CaMgRhIn3 in Pmma by r²SCAN => interband ε2 (3 eV) 15, interband ε2 (5 eV) 5.9
Y2NiPt in Amm2 by r²SCAN => volume 21.2 Å³/atom
Y5Rh5Ga in Cmcm by r²SCAN => formation energy -0.86 eV/atom
LaPdGe2 in Immm by r²SCAN => electrons per atom (filled shells, La 5d) 2.2, band centre from the Fermi level (filled shells, La 5d) -2.68 eV, electrons per atom (filled shells, La 4f) 0.2, band centre from the Fermi level (filled shells, La 4f) -1.86 eV, electrons per atom (filled shells, Pd 4d) 9.2, band centre from the Fermi level (filled shells, Pd 4d) -3.72 eV
SrMg(SO4)2 in R-3 by r²SCAN => elastic constant (C15) 1.1 GPa
C14H13O5P in P-1 by r²SCAN+rVV10 => volume 9.5 Å³/atom
Rb2CuRhBr6 in P-3m1 by r²SCAN+rVV10 => electrons per atom (filled shells, Rb 4p) 6.0, band centre from the valence band top (filled shells, Rb 4p) -10.98 eV, electrons per atom (filled shells, Cu 3d) 9.8, band centre from the valence band top (filled shells, Cu 3d) -0.85 eV, electrons per atom (filled shells, Rh 4d) 7.8, band centre from the valence band top (filled shells, Rh 4d) -2.92 eV
Ba6Ag5Bi in Immm by r²SCAN => mean interband ε2 from 800 to 2500 nm 17